DFT results

Calculations on Ni5Al3 (No. 65) (under biaxial strain of +3% in the (010) plane, other dimensions fixed) with r2SCAN yield a mean nearest-neighbour distance of 2.475 Å, a minimum distance from Ni to its nearest neighbors of 2.436 Å and a longest center-to-vertex distance in the Ni coordination polyhedron of 3.004 Å.
With PET-OMAD-S (machine-learned potential), we obtain for In4Bi3P (No. 215) an isotropic shear modulus μ (Hill approximation) of 13.72 GPa, a VRH Young's modulus of 36.99 GPa, a max. Γ phonon freq. (computed cell) of 267.3 cm-1, a mixing energy relative to InP and InBi in the F-43m structure of 42.05 meV per atom, a ν_VRH of 0.348 and a longitudinal sound speed in the polycrystalline material of 2.954 km s⁻¹.
With PBEsol, we obtain for IrPd (P4/mmm) (remark: without LO-TO splitting) a highest phonon wavenumber at q = 0 (without LO–TO splitting) of 213 cm-1.
With LDA, we obtain for CsRbNaAlH6 (No. 216) ((001) biaxial strain, ε = +1%) an E_strained − E_unstrained of 0.537 meV per atom and an average in-plane stress (tensile positive) of 0.594 GPa.
With WC, we obtain for Cu2ZnGeTe4 (No. 121) (uniaxially strained by +1.5% along [100]) an E_strained − E_unstrained of 0.809 meV per atom and an axial stress under uniaxial loading (tensile positive) of 0.648 GPa.
Calculations on Zr3SSeTe4 (P3m1) (-2% biaxial strain in the (0001) plane) with rVV10 yield a frequency of the lowest Γ-point optical mode (negative values denote imaginary frequencies) of 19.33 cm-1.
Calculations on NbNiCu2 (No. 59) with PBEsol yield an average volume per atom of 13 Å³/atom.
With r2SCAN+D3(BJ), we obtain for VTe2 (No. 164) a magnetic moment of 0.4 μB per atom.
With MS1, we obtain for Nb7Pt (No. 139) (with the lattice vectors of V7Pt) an electronic density of states near the Fermi level (within about 0.2 eV) of 0.616 states/eV per atom.
With PBEsol, we obtain for Ru2CdAl3 (No. 65) a ΔHf of -0.4 eV/atom.
With PBEsol, we obtain for ZrMo3Ga2C2 (P3m1) a bulk modulus K of 191 GPa.
Calculations on Li2InAlS2Se2 (No. 1) with MACE-MPA-0 (machine-learned potential) yield a frequency of the lowest Γ-point optical mode (negative values denote imaginary frequencies) of 79.20 cm-1.
Calculations on LaAuIn2Si (Imm2) with HSE06 yield a frequency of the lowest Γ-point optical mode (negative values denote imaginary frequencies) of -62.22 cm-1.
With GFN1-xTB (tight binding), we obtain for Ga3AlPAs3 (Amm2) a frequency of the lowest Γ-point optical mode (negative values denote imaginary frequencies) of 47.06 cm-1.
With r2SCAN, we obtain for PbHg3TeSe3 (No. 8) (remark: doubtful) an orientationally averaged effective hole mass (harmonic average) of 1.274 mₑ.
With LDA, we obtain for Sc2InGaN4 (No. 65) an average volume per atom of 11 Å³/atom.
Calculations on Cs4KCuO2S (No. 123) with MACE-MPA-0+D3(BJ) (machine-learned potential) yield a bulk modulus K of 24 GPa.
Calculations on AgAl2O3Br (No. 8) with r2SCAN yield a mass per unit volume of 4.555 g/cm3, a mean nearest-neighbour distance of 1.922 Å, a lattice constant a of 10.67 Å, a unit-cell parameter b of 3.143 Å, a c of 6.365 Å and a ∠(a, c) of the conventional cell of 98.44 °.
With PBEsol0, we obtain for Cs2MoOF5 (No. 107) ((001) biaxial strain, ε = -2.4%) a magnetic moment of 0.1 μB per atom.
Calculations on CdPtSn2O6 (Cmmm) with BLYP yield an electronic density of states near the Fermi level (within about 0.2 eV) of 0.101 states/eV per atom.
Calculations on BaMgTe2 (No. 63) with GW (G0W0@PBEsol) yield a calculated direct band gap of 2.652 eV.
With PET-OMat-S (machine-learned potential), we obtain for YGaN2 (R3m) an elastic constant C44 of 14.55 GPa, a ν_VRH of 0.364, a longitudinal sound speed in the polycrystalline material of 5.680 km s⁻¹, a shear sound speed (polycrystalline) of 2.629 km s⁻¹ and a ΘD (elastic) of 357.0 K.
Calculations on MgZn3S3Se (No. 156) with r2SCAN yield an average volume per atom of 21 Å³/atom.
With HSE06, we obtain for GaAl2P2As (No. 156) (uniaxially strained by -1% along [11-20]) a calculated direct band gap of 2.525 eV.